Simulation summary

Calculations on gaseous SnCl4(OMe2) (name: tetrachloro(dimethyl ether)tin) with ωB97M-V without VV10//ωB97X-D3(BJ) (remark: not checked against measurements) yield a mean static electronic polarizability of 18.5 Å³.
Calculations on Lu3Cu4Ge4 (space group Immm, orthorhombic) (r2SCAN structure, axes a < b < c) with hybrid DFT (HSE06) yield a ballistic conductance per area (across the (001) plane) of 0.190 ×10¹⁵ S/m², a ballistic conductance per area (across the (100) plane) of 0.294 ×10¹⁵ S/m², a ballistic conductance per area (across the (010) plane) of 0.222 ×10¹⁵ S/m², a ballistic conductance per area (across the (110) plane) of 0.291 ×10¹⁵ S/m², a ballistic conductance per area (across the (101) plane) of 0.291 ×10¹⁵ S/m² and a ballistic conductance per area (across the (011) plane) of 0.228 ×10¹⁵ S/m².